Calculated properties

compound, space group, system, functional, remark, result
PrCsS2, "R-3m, No. 166", -, r²SCAN+rVV10, -, mean phonon frequency (Cs) 62 cm-1; mean phonon frequency (Pr) 110 cm-1; mean phonon frequency (S) 203 cm-1
SrMg2BiSb, P3m1, -, r²SCAN+rVV10, -, rms displacement along one axis at 298 K (Sr) 0.109 Å; rms displacement along one axis at 298 K (Mg) 0.113 Å; rms displacement along one axis at 298 K (Bi) 0.101 Å; rms displacement along one axis at 298 K (Sb) 0.098 Å
orthorhombic perovskite neodymium scandate, -, at 600 K, r²SCAN, -, frequency below which heat is carried (50%) 59 cm-1; frequency below which heat is carried (90%) 261 cm-1
cristobalite-like boron phosphate, -, -, r²SCAN, signs depend on the cell's orientation, piezoelectric strain coefficient (d14) 0.4 pC/N; piezoelectric strain coefficient (d15) 2.3 pC/N; piezoelectric strain coefficient (d31) 1.3 pC/N; piezoelectric strain coefficient (d36) 4.8 pC/N